DFT results

Formula & Space group & System & Functional & Remark & Result \\
\hline
AgCu₂Sb₄ & R3̄m, rhombohedral & - & PBEsol & doubtful & mean density of states in a window of roughly ±0.2 eV centred on EF 0.479 states/eV per atom \\
Mo₂SnB & R3m, rhombohedral & - & PET-OMat-S (machine-learned potential) & - & G_VRH 77.15 GPa; modulus of elasticity (Hill average) 199.5 GPa; elastic stiffness coefficient c11 252.5 GPa; elastic stiffness coefficient c12 109.7 GPa; elastic stiffness coefficient c13 115.9 GPa; elastic stiffness coefficient c33 256.6 GPa \\
SrMg2Ag4 & I4/mmm & +2% uniaxial strain along [110] & r2SCAN & - & lattice constant a 7.273 angstrom; c-axis length 5.675 angstrom; calculated density 6.283 g/cm³; mean nearest-neighbour distance 2.862 angstrom; shortest Ag–neighbor distance in the first coordination shell 2.807 angstrom; longest Ag–neighbour distance in the first coordination sphere 3.491 angstrom \\
CrCoPt₆ & P4mm, tetragonal & +1% isotropic strain within the (001) plane & r2SCAN & - & lattice constant a 3.925 angstrom; c-axis length 7.684 angstrom; calculated density 17.98 g/cm³; mean nearest-neighbour distance 2.737 angstrom; shortest Cr–neighbor distance in the first coordination shell 2.753 angstrom; longest Cr–neighbour distance in the first coordination sphere 2.775 angstrom \\
Co₄P₄Se₃S & R3, rhombohedral & - & HSE06 & - & calculated energy band gap 1.7 eV \\
C2H14F4O5SeZr & P-1 & - & HSE06+D3(BJ) & - & calculated energy band gap 6.4 eV \\
Nb₅CoZn₄ & P4/mmm, tetragonal & - & PET-OMat-S (machine-learned potential) & - & bulk modulus B 137 GPa \\
LaInS2 & R-3m & - & AM05 & - & calculated energy band gap 1.6 eV \\
YMo4Cu3O12 & Im-3 & - & PBEsol & - & Poisson's ratio (Voigt–Reuss–Hill average) 0.369; longitudinal wave speed cL in a polycrystal 6.863 km/s; polycrystalline transverse sound velocity 3.127 km/s; θD from elastic constants 478.7 K \\
ZrTi3Si3Ge & Pm & +5.4% shear strain between [100] and [010] & HSEsol & - & mean density of states in a window of roughly ±0.2 eV centred on EF 0.260 states/eV per atom \\
Si₇GeSn₆ & Imm2, orthorhombic & pressure: 8 GPa & PBEsol & - & calculated energy band gap 0.0 eV \\
ScCoF₆ & R3̄, rhombohedral & - & BEEF-vdW & doubtful: it includes the strain energy of another functional's geometry & heat of formation -2.9 eV per atom \\